Calculated properties

When trigonal ZrTa (space group P3̄m1) is calculated with r2SCAN meta-GGA, the density of states within about 0.2 eV of the Fermi level is 1.434 states/eV per atom and the mean Fermi velocity is 3.009 10⁵ m/s. When NiW2 (space group Fm-3m) is calculated with WC, the calculated band gap is 0.0 eV. We ran r2SCAN meta-GGA on monoclinic Sc₃In₃AlN₇ (space group Cm) (biaxially strained by +3% in the (001) plane) and found that its longest distance from Al to its first shell of neighbours is 2.330 Å and its strain normal to the (001) plane is -1.441 %. When ScAl5N6 (space group C2/m) (+2% uniaxial strain along [010]) is calculated with mBJ, the mean electron effective mass is 0.62 m_e. We ran r2SCAN meta-GGA on cubic HfPtSi (space group F4̄3m) and found that its lowest optical phonon at the zone centre (negative if imaginary) is 181.9 cm⁻¹. When hexagonal BaCuBi (space group P6₃/mmc) (1 GPa) is calculated with WC, the calculated band gap is 0.0 eV. We ran DFT (PBE) on tetragonal Ba₂ScTaO₆ (space group P4/mmm) and found that its density is 6.907 g/cm³, its mean distance to the nearest neighbour is 2.186 Å, its lattice constant a is 4.132 Å, its lattice constant c is 8.402 Å and its mean distance from the Sc site to its 6 nearest neighbours is 2.123 Å. We ran rev-vdW-DF2 on tetragonal W₂TeO₉ (space group P4/mmm) (biaxially strained by +2% in the (001) plane) and found that its calculated band gap is 0.0 eV. When orthorhombic AgInSn (space group Imm2) is calculated with BLYP, the density of states within about 0.2 eV of the Fermi level is 0.407 states/eV per atom, the mean Fermi velocity is 10.56 10⁵ m/s, the Drude plasma energy (mean over directions) is 8.517 eV and the resistivity times mean free path, ρλ (mean over directions) is 8.966 10⁻¹⁶ Ω m². When tetragonal Sr₂TiN₂Br₂ (space group I4/mmm) (uniaxial strain ∥ [001]: +0.8%) is calculated with DFT (PBEsol), the volume is 20 Å³/atom. We ran GFN1-xTB (tight binding) on rhombohedral TaTi₄C₅ (space group R3̄m) (biaxially strained by -1.5% in the (0001) plane) and found that its volume is 9 Å³/atom. We ran DFT-LDA on rhombohedral CdNiSeTe (space group R3m) and found that its density of states within about 0.2 eV of the Fermi level is 0.992 states/eV per atom and its mean Fermi velocity is 3.771 10⁵ m/s. We ran HSEsol on monoclinic Ge₂CO₆ (space group C2) and found that its calculated smallest direct gap is 5.728 eV. When monoclinic Cu₃PS₂Se₂ (space group C2) is calculated with DFT (PBEsol), the calculated band gap is 0.4 eV. When tetragonal Sr₂SnZrO₆ (space group P4/mmm) is calculated with DFT (PBEsol), the volume is 14 Å³/atom. We ran DFT (PBE) on rhombohedral LiPF₆ (space group R3̄) (biaxially strained by +2% in the (0001) plane) and found that its calculated smallest direct gap is 7.524 eV. We ran revPBE on Sn2HfTiO6 (space group Amm2) (+2.4% uniaxial strain along [001]) and found that its calculated smallest direct gap is 2.013 eV. We ran r²SCAN+D3(BJ) on orthorhombic As₄S₄TeSe (space group Imm2) (uniaxial strain ∥ [100]: +1.5%) and found that its lattice constant a is 6.389 Å, its lattice constant b is 6.348 Å, its lattice constant c is 14.15 Å, its density is 3.671 g/cm³, its mean distance to the nearest neighbour is 2.334 Å and its shortest distance from As to its first shell of neighbours is 2.262 Å. When orthorhombic BaSrAs (space group Imm2) is calculated with DFT-LDA, the density of states within about 0.2 eV of the Fermi level is 0.429 states/eV per atom. We ran PET-OMAD-S+D3(BJ) (machine-learned potential) on cubic Al₄SbAs₃ (space group P4̄3m) and found that its formation energy is -0.3 eV/atom. We ran SevenNet-0 (machine-learned potential) on tetragonal Ba₂ZrSnO₆ (space group P4/mmm) and found that its shear modulus (Hill average) is 84.94 GPa, its Young's modulus (Hill average) is 213.5 GPa, its elastic constant C11 is 259.5 GPa, its elastic constant C12 is 96.33 GPa, its elastic constant C13 is 85.56 GPa and its elastic constant C33 is 261.8 GPa. We ran DFT (PBE) on double perovskite Sr₂MgWO₆ (space group I4/m) (biaxially strained by -3% in the (001) plane) and found that its lowest optical phonon at the zone centre (negative if imaginary) is 95.88 cm⁻¹, its mean electronic relative permittivity is 4.367, its long-wavelength refractive index (mean over directions) is 2.090 and its birefringence (extraordinary less ordinary index) is 0.024. When orthorhombic AgSbCrO₄ (space group Imma) is calculated with PBE+U, the largest spin moment on one atom is 3.700 μB. We ran DFT (PBEsol) on orthorhombic CdCoO₂ (space group Pmc2₁) (moments aligned ferromagnetically) and found that its lattice constant a is 3.355 Å, its lattice constant c is 5.575 Å, its density is 6.253 g/cm³ and its mean distance to the nearest neighbour is 1.990 Å.